Formula, System, Functional, Remark, Result
reaction (EtCp)* → cyclo[C(CHCH3)CHCHCHCH]* + H* on Ni/Si-terminated NiSi(010) (axes b < a < c), -, optB88-vdW//rev-vdW-DF2, not checked against measurements, reaction energy (each species adsorbed separately) -0.46 eV
GeS2 (amorphous), "reaction Ge-S + HBr → Ge-Br + H-S of one molecule with one Ge-S bond, 3-bond average, typical sites", r²SCAN+rVV10, this method missed its lab check on reaction energies; a learned potential made the glass, "reaction energy (from the free gas and the empty glass, negative if favourable) -0.06 eV"
reaction CH3C(CH2)CH2* → tmm* + H* on Hf/N-terminated HfN(100), tmm: trimethylenemethane, rev-vdW-DF2, not checked against measurements, reaction energy (each species adsorbed separately) -0.09 eV
CH3C(CH2)OH* dissociation to CH3C(CH)OH* + H* on the RuAl(110) surface exposing both Al and Ru, -, optB88-vdW//rev-vdW-DF2, not checked against measurements, reaction energy (each species adsorbed separately) -0.38 eV
dissociation of adsorbed cyclo[C(CH2O)CHCHCHCH] into cyclo[C(CH2)CHCHCHCH]* and O* on Rh(100), -, rev-vdW-DF2, not checked against measurements, reaction energy (each species adsorbed separately) -0.32 eV
non-crystalline SiO2 of normal mass density from a bond-switching simulation, "reaction Si-O + HBr → Si-Br + H-O of one molecule with one Si-O bond, one scissile bond of 1.62 Å selected for a low-lying transition state, with 4 O around the target Si and 2 Si around the leaving O, whose other bond is at 122° to it", rev-vdW-DF2 on r²SCAN+rVV10 geometries, the same calculation in r2SCAN+rVV10 missed its lab check on reaction energies; the glass is a bond-switching model; the attacked bond doesn't fully break, "reaction energy (from the free gas and the empty glass, negative if favourable) 0.37 eV"
CH3CH2CCHCCHCH* dissociation to CH3CHCCHCCHCH* + H* on the CoSi2(110) surface exposing both Co and Si, -, r²SCAN+rVV10//rev-vdW-DF2, not checked against measurements, reaction energy (each species adsorbed separately) -0.03 eV
conversion of Ta(NH2)I5* to Ta(HI)(NH)I4* on N-terminated ε-TaN(10-11), -, r²SCAN+rVV10//rev-vdW-DF2, this method puts whole depositions too far uphill, reaction energy (each species adsorbed separately) 0.97 eV